ZnCN2 (space group C2, monoclinic), Ge atom occupying a N lattice site, on 1 of 16 sublattice sites / PBEsol / total spin moment ms of the cell 1 μ_B / largest on-site spin moment 0.103 μ_B
CoPt2Cu2(11-20) slab (space group R3m, rhombohedral), 6.7-Å-thick slab / HSE06 (remark: doubtful: it includes the strain energy of another functional's geometry) / surface energy 1.77 J/m2
SnGeSeTe (space group R3m), (11-20) surface, 8.4 Å film / PBEsol / surface energy 0.32 J/m2
Sr2PdAg(110) slab (space group P4/mmm, tetragonal), 5.3-Å-thick slab / HISS / vacuum work function 2.28 eV
AgZn4(001) slab (space group I4/mmm, tetragonal), 9.6-Å-thick slab / GAM (remark: doubtful: it includes the strain energy of another functional's geometry) / surface energy 1.19 J/m2
Sc5Hf3N8 (space group R-3m), F substituting for N (next to 2 Hf and 4 Sc), 1 in 16 / HSE06 / near-Fermi-level density of states (DOS, window half-width ≈ 0.4 eV) 0.200 states/eV per atom
MoCoRhCu (space group I-4m2) / HSE06 / theoretical bandgap 0.00 eV
In4Se3S, neutral In vacancy (site 8 of 8) in a sheet, supercell of 32 atoms / r2SCAN / theoretical HOMO-LUMO energy gap ΔEHL 0.015 eV